crystal & system & method & remark & average adatom–adatom binding energy per atom of the cluster, isolated-adatom reference (positive = attractive) [eV] & E_detach (one atom to an isolated adatom) [eV] \\
\hline
a 3-atom Ag cluster on bare Si(100), with buckled dimers (p(2×2)) & lowest form found, unreacted with the surface & PBEsol & the same calculation in r2SCAN+rVV10 missed its lab check; may include a change of the surface itself & 0.05 & 0.10 \\